Compound & Case & Theory & Remark & Result \\
\hline
bare W(110) surface & reaction Hf(MeCp)2Me(OMe) → Hf(MeCp)2(OMe)* + Me* (Hf(MeCp)2Me(OMe) = methoxo(methyl)bis(methylcyclopentadienyl)hafnium) at a full inhibitor layer of butanethiol (bound by BuSH → C4H9S* + ½ H2; 6.1 per nm²), 1.48 nm² cell, gas at 10 Pa & transition-state theory on r²SCAN+rVV10 & not checked against measurements; from a constrained structure, not a true saddle; the final products' energy is unknown; with estimated vibrations & common logarithm of the net per-site reaction rate in s⁻¹ at 150 °C, competition from other reactions ignored -89.1; common logarithm of the net per-site reaction rate in s⁻¹ at 250 °C, competition from other reactions ignored -73.1; common logarithm of the net per-site reaction rate in s⁻¹ at 350 °C, competition from other reactions ignored -62.2 \\
bare Ru(0001) surface & reaction [C4H9S]* + CoCp2 → C5H5* + [C4H9S]Co(C5H5) (CoCp2 = bis(cyclopentadienyl)cobalt) at a full inhibitor layer of butanethiol (bound by BuSH → C4H9S* + ½ H2; 5.7 per nm²), less one molecule per cell,, 1.57 nm² cell, gas at 10 Pa & transition-state theory on rev-vdW-DF2//r²SCAN+rVV10 & not checked against measurements; from a constrained structure, not a true saddle; the true top may be higher; with estimated vibrations & log10(k/s⁻¹) from the adsorbed state at 250 °C -6.3 \\
pristine (100) surface of TiN & reaction Mo(CO)6 → Mo(CO)5* + CO*, 1.16 nm² cell & rev-vdW-DF2//r²SCAN+rVV10 & r2SCAN+rVV10 missed its lab check on barriers; a higher saddle may lie on the way; an unconfirmed saddle & activation energy E$_a$ referenced to the adsorbed state 0.53 eV; transition-state level, with the zero of energy at the separated reactants -0.57 eV \\
amorphous HfO$_2$ surface with an OH density of 6.7 nm⁻² & full inhibitor layer of (3-aminopropyl)triethoxysilane (bound by APTES + H* → SiC7H18NO2* + C2H6O), 1.19 nm² cell, 1.7 molecules per nm² & r²SCAN+rVV10 & this method missed its lab check on layers' densities and losses; one patch of a glass that a learned potential made & total reaction energy of the layer divided by its number of molecules -1.49 eV \\
low-cristobalite SiO$_2$(101) carrying 4.9 surface-bound NH$_2$ species per nm² & MoOCl4 adsorbed, 1.63 nm² cell & HSE06-D3(BJ)//r²SCAN+rVV10 & not checked against measurements; the slab has a lower form; the surface is metastable, as it has a lower form & adsorption energy of the intact molecule, negative when bound -1.37 eV \\